{"formula": "FePd2Ge2", "sg": "Pmma, no. 51", "xc": "PBE", "largest on-site spin moment [μ_B]": 2.670}
{"formula": "Pb2TiRuO6", "sg": "Pmm2, no. 25", "case": "biaxial ε_∥ = +1.6%, (001) plane", "xc": "AM05", "largest on-site spin moment [μ_B]": 0.289}